Calculations on SrRuIrO6 (No. 149) with hybrid DFT (HSE06) (remark: doubtful) yield a largest spin moment on one atom of 1.961 μB.

With BLYP+U, we obtain for the (010) surface plane of CrAs2 (No. 36) (thickness t = 5.7 Å) a largest spin moment on one atom of 3.687 μB.

Calculations on NiCN2 (No. 63) with DFT (PBEsol) yield a largest spin moment on one atom of 1.060 μB.

Calculations on an isolated sheet of Cr2Se2ClI (No. 25) (layer number N = 1) with HSEsol yield a largest spin moment on one atom of 3.136 μB.

Calculations on K2MnCl4Br2 (I4/mmm) with PBEsol+U+SOC yield a largest spin moment on one atom of 3.557 μB and a largest orbital moment on one atom, in size of 0.003 μB.

Calculations on the (10-10) surface of CeBr3 (P63/m) (13.8 Å film) with hybrid DFT (HSE06) yield a largest spin moment on one atom of 0.991 μB.

With DFT (LDA), we obtain for a film, in (110) orientation, of MnBiO4 (thickness ≈ 8 Å, indices referred to the ordered cell) a largest spin moment on one atom of 2.520 μB.

With vdW-DF-C09, we obtain for α-K3NiO2 a largest spin moment on one atom of 0.737 μB.

With HSEsol, we obtain for the (11-20) surface of Eu2H3Br (P-3m1) (7.9 Å film) a largest spin moment on one atom of 6.736 μB.

With HSE12s, we obtain for an isolated sheet of NpO2F2 (No. 166) (layer number N = 1) a largest spin moment on one atom of 1.140 μB.

With hybrid DFT (HSE06), we obtain for HgFeC4N4S4 (No. 82) a largest spin moment on one atom of 3.560 μB.

Calculations on the (0001) surface plane of NiGeO3 (No. 148) (thickness t = 4.5 Å) with DFT (PBEsol) yield a largest spin moment on one atom of 1.451 μB.